DFT results

crystal & space group & case & theory & remark & result \\
\hline
hexagonal CuS (10$\bar{1}$1) surface & - & top layer Cu (out of CuS$_2$), then S (out of CuS) and CuS & r2SCAN & - & work function 5.29 eV \\
monoclinic Al$_2$GaN$_3$ & Cc & point defect Mg$_\text{Ga}$ & DD-RSH-CAM & further charges may be stable & transition level above valence band (0/-1) 1.22 eV; transition level below conduction band (0/-1) 4.12 eV \\
rhombohedral PtCa$_4$O$_6$ & R$\bar{3}$c & point defect V$_\text{O}^{0}$, O-rich & r2SCAN & - & unrelaxed formation energy 4.55 eV; change of net moment 0.0 μB \\
tetragonal AuRbO (101) surface & I4/mmm & top layer half a layer of Rb, then O, from the bulk band edges & HSE06 & - & ionization energy 3.46 eV \\
rhombohedral Ga$_4$CdP$_4$S & R3m & point defect H$_\text{i}$ & HSE06 & - & transition level above valence band (+1/-1) 1.38 eV; transition level below conduction band (+1/-1) 0.98 eV \\
orthorhombic In$_2$Ca$_3$As$_4$ & Pnnm & point defect V$_\text{In}$, in the growth that favours it most & r²SCAN+rVV10 with HSE06 band edges & further charges may be stable & formation energy with Fermi level at valence band top (charge +1) 1.74 eV; formation energy with Fermi level at valence band top (charge -1) 2.19 eV; formation energy with Fermi level at valence band top (charge -2) 2.48 eV; formation energy with Fermi level at valence band top (charge -3) 3.08 eV \\
monoclinic Rb$_2$OHBr & P2$_1$/m & point defect Ba$_\text{Rb}$, site 2e at 0.22 0.25 0.96 & r²SCAN+rVV10 with HSE06 band edges & - & transition level above valence band (+1/0) 4.87 eV; transition level below conduction band (+1/0) 0.18 eV \\
monoclinic Cd$_2$MgTe$_3$ & Cc & point defect Al$_\text{Mg}$ & r²SCAN+rVV10 with HSE06 band edges & - & transition level above valence band (+1/0) 2.12 eV; transition level below conduction band (+1/0) 0.02 eV \\